DFT results

Calculations on a sheet of MgSbSe3 with r²SCAN yield an E_vac − E_VBM of 6.32 eV. With GGA-PBEsol, we obtain for the (10-11) surface of Cu4Al in R-3m (4.5 Å film) a mean nearest-neighbor separation of 2.426 Å, a slab thickness d between the centres of the outermost atoms of 3.314 Å and a separation of the closest pair of atoms of 2.421 Å.